Computed values

When a two-dimensional structure of stannous oxide (SnO) is calculated with PBEsol (remark: doubtful), the hole effective mass mh* harmonically averaged over directions is 4.702 m0. We ran r2SCAN on intermetallic RuIn₃ [P4₂/mnm] (+3% strain along [001], no Poisson relaxation) and found that its hole effective mass mh* harmonically averaged over directions is 0.312 m0, its energy difference ΔE with respect to the unstrained lattice is 7.224 meV per atom and its uniaxial tensile stress (negative in compression) is 3.450 GPa. When HfSn2GeO8 [Pm] is calculated with PBE, the hole effective mass mh* harmonically averaged over directions is 2.428 m0. We ran LDA on ZnSn3O4 [P4mm] (at 1 GPa) and found that its hole effective mass mh* harmonically averaged over directions is 0.923 m0. We ran r2SCAN on a two-dimensional structure of platinum ditelluride (PtTe₂) (uniaxial strain of +2.25% parallel to the shortest primitive vector) and found that its hole effective mass mh* harmonically averaged over directions is 0.460 m0, its energy difference ΔE with respect to the unstrained lattice is 4.509 meV per atom and its uniaxial stress (tension positive) is 1.521 N/m. When AlB₃P₄ [P4̄3m] is calculated with LDA, the hole effective mass mh* harmonically averaged over directions is 0.296 m0. When the lanthanum gallium aluminum oxide La₂GaAlO₆ [P4/mmm] is calculated with LDA (remark: doubtful), the hole effective mass mh* harmonically averaged over directions is 0.890 m0. When the ruthenium iron carbide RuFe₃C₄ [R3] is calculated with PBEsol (remark: doubtful: the gap is so narrow that the bands may be inverted), the hole effective mass mh* harmonically averaged over directions is 1.567 m0. When Mo₃WS₆Te₂ [Imm2] is calculated with rev-vdW-DF2 (remark: doubtful: the gap is so narrow that the bands may be inverted), the hole effective mass mh* harmonically averaged over directions is 2.204 m0. When Sc₂GeSiO₇ [Cm] (-1.6% (001) biaxial strain) is calculated with r2SCAN+rVV10 (remark: doubtful), the hole effective mass mh* harmonically averaged over directions is 2.895 m0. When CdGe₂I₆ [P3̄m1] ([112̄0]–[11̄00] shear strain: +1.5%) is calculated with LDA, the hole effective mass mh* harmonically averaged over directions is 0.930 m0, the energy difference ΔE with respect to the unstrained lattice is 0.379 meV per atom and the τ is 0.240 GPa. When tin(IV) sulfide (SnS₂) [I4/m] is calculated with GLLB-SC, the hole effective mass mh* harmonically averaged over directions is 0.854 m0.